{"compound": "ZrSnO4", "space_group": "I41md", "method": "LDA", "formation energy [eV/atom]": -2.9}
{"compound": "HfMoN2", "space_group": "No. 59", "method": "HSE06", "formation energy [eV/atom]": -0.9}
{"compound": "Ba2Au4ZnGaIn2", "space_group": "C222", "method": "r2SCAN+SOC", "formation energy [eV/atom]": -0.6}
{"compound": "Pd2AgZn6", "space_group": "No. 189", "method": "MACE-MPA-0 (machine-learned potential)", "formation energy [eV/atom]": -0.2}
{"compound": "BaRhIrSn2", "space_group": "No. 119", "method": "LDA", "formation energy [eV/atom]": -0.5}
{"compound": "Ga3AlP3As", "space_group": "No. 38", "method": "PET-OMAD-S (machine-learned potential)", "formation energy [eV/atom]": -0.4}
{"compound": "GaAl3As4", "space_group": "P-3m1", "method": "MS-B86bl", "formation energy [eV/atom]": -0.2}
{"compound": "InGaPSb", "space_group": "No. 31", "method": "PET-OMat-S (machine-learned potential)", "formation energy [eV/atom]": -0.2}
{"compound": "Zr4Cu", "space_group": "I4/mmm", "method": "HSE06", "formation energy [eV/atom]": 0.0}
{"compound": "ordered AlSb0.6As0.4", "space_group": "No. 8", "method": "HSE06", "formation energy [eV/atom]": -0.4}
{"compound": "Ca6SnS8", "space_group": "Fm-3m", "method": "r2SCAN", "formation energy [eV/atom]": -2.1}
{"compound": "MgV2Br6", "space_group": "No. 12", "method": "HSE06+D3(BJ)", "remark": "not the ground state", "formation energy [eV/atom]": -1.7}
{"compound": "GaAlP2", "space_group": "Pmm2", "method": "PET-OMat-S (machine-learned potential)", "formation energy [eV/atom]": -0.5}
{"compound": "Ga2InNSb2", "space_group": "Imm2", "method": "optB86b-vdW", "formation energy [eV/atom]": 0.0}
{"compound": "In2Ga3P2As3", "space_group": "No. 160", "method": "TM", "remark": "doubtful: it includes the strain energy of another functional's geometry", "formation energy [eV/atom]": -0.2}
{"compound": "In5N2PAs2", "space_group": "No. 8", "method": "r2SCAN", "formation energy [eV/atom]": -0.1}
{"compound": "TlIn3P2Bi2", "space_group": "C2", "method": "PBEsol", "formation energy [eV/atom]": 0.0}
{"compound": "Au2MgSiTe4", "space_group": "No. 82", "method": "r2SCAN", "formation energy [eV/atom]": -0.3}
{"compound": "BaPdGeSi2", "space_group": "No. 107", "method": "r2SCAN", "formation energy [eV/atom]": -0.5}
{"compound": "PtH2Br2", "space_group": "No. 65", "method": "rVV10", "formation energy [eV/atom]": 0.0}
{"compound": "HfIr2Si2", "space_group": "No. 139", "method": "r2SCAN+rVV10", "formation energy [eV/atom]": -0.9}
{"compound": "Cs2CdHgSb2", "space_group": "P-6m2", "method": "r2SCAN", "formation energy [eV/atom]": -0.5}
{"compound": "CdHgZn2Se4", "space_group": "No. 156", "method": "PET-OMAD-S+D3(BJ) (machine-learned potential)", "formation energy [eV/atom]": -0.4}
{"compound": "MgSnSeO6", "space_group": "P312", "method": "PBEsol", "formation energy [eV/atom]": -1.5}
{"compound": "Ba2ZrPbO6", "space_group": "No. 87", "method": "PBEsol", "formation energy [eV/atom]": -2.6}
{"compound": "KNa3H2O2Cl2", "space_group": "No. 6", "method": "HSE06", "remark": "doubtful: it includes the strain energy of another functional's geometry", "formation energy [eV/atom]": -1.6}
{"compound": "Ba2SrSc4O9", "space_group": "R-3m", "method": "SevenNet-0 (machine-learned potential)", "formation energy [eV/atom]": -3.3}
{"compound": "RbCdSbBr3Cl3", "space_group": "No. 1", "method": "OFR2", "formation energy [eV/atom]": -1.2}
{"compound": "Cu3Si2", "space_group": "No. 166", "method": "SevenNet-l3i5 (machine-learned potential)", "formation energy [eV/atom]": 0.1}
{"compound": "RhGe2", "space_group": "Pnnm", "method": "optPBE-vdW", "formation energy [eV/atom]": -0.3}
{"compound": "ZrRuCoAl", "space_group": "F-43m", "method": "rev-vdW-DF2", "formation energy [eV/atom]": -0.6}
{"compound": "ScSb2", "space_group": "No. 140", "method": "MACE-MPA-0 (machine-learned potential)", "formation energy [eV/atom]": -0.6}